r²SCAN+U run on Cr7 Nd8 O24 Ru1 (P-1) (remark: 4f moments left out) finished: magnetic moment per atom = 0.05 μB/atom
r²SCAN run on ScHf6N (C2/c) finished: magnetic moment per atom = 0.00 μB/atom
r²SCAN+rVV10 run on spinel CdRh2O4 finished: magnetic moment per atom = 0.00 μB/atom
r²SCAN+rVV10 run on tetragonal CaTiO3 perovskite finished: magnetic moment per atom = 0.00 μB/atom
r²SCAN+rVV10 run on Zr5N6 (C2/m) finished: magnetic moment per atom = 0.00 μB/atom
r²SCAN run on Gd1 O9 Ta3 (Pnma) (remark: the magnetic order is undecided) finished: magnetic moment per atom = 0.00 μB/atom
r²SCAN run on As1 C2 Sc4 (Cmcm) (remark: the magnetic order is undecided) finished: magnetic moment per atom = 0.00 μB/atom
r²SCAN run on Ni4 Sn1 Zr1 (F-43m) finished: magnetic moment per atom = 0.11 μB/atom
r²SCAN run on Cu1 Mo17 N36 (R3m) (remark: the magnetic order is undecided) finished: magnetic moment per atom = 0.02 μB/atom
r²SCAN run on Ca2 Ni3 Si5 (Ibam) finished: magnetic moment per atom = 0.00 μB/atom
r²SCAN run on P2 Pt3 S8 (P-3m1) finished: magnetic moment per atom = 0.00 μB/atom
r²SCAN+rVV10 run on Al2SnTe (I-42d) finished: magnetic moment per atom = 0.00 μB/atom
r²SCAN run on Cu2 P2 Y1 (P-3m1) finished: magnetic moment per atom = 0.00 μB/atom
HSE06 run on O2 Sr1 (I4/mmm) finished: magnetic moment per atom = 0.00 μB/atom
r²SCAN run on Ga16 In1 Zr31 (Fmm2) finished: magnetic moment per atom = 0.00 μB/atom
r²SCAN run on Li3CaMnN3 (R-3) finished: magnetic moment per atom = 0.00 μB/atom
HSE06 run on Ca2 Na3 O6 Ta1 (Fddd) finished: magnetic moment per atom = 0.00 μB/atom
HSE06 run on ordered Mg0.4Cd0.6Se (I-4m2) finished: magnetic moment per atom = 0.00 μB/atom
r²SCAN run on Co4 O13 Sr6 (Cmmm) finished: magnetic moment per atom = 0.00 μB/atom
r²SCAN run on Au5 Pd7 (P-4m2) (remark: the magnetic order is undecided) finished: magnetic moment per atom = 0.07 μB/atom
r²SCAN run on B1 Hf2 N1 (Cmcm) finished: magnetic moment per atom = 0.00 μB/atom
r²SCAN+rVV10 run on Cl6 Cs2 S1 (Fm-3m) finished: magnetic moment per atom = 0.00 μB/atom
r²SCAN run on L21 Pd2HfGa finished: magnetic moment per atom = 0.00 μB/atom
HSE06 run on Ca7 Ge16 Mg1 O40 (P1) finished: magnetic moment per atom = 0.00 μB/atom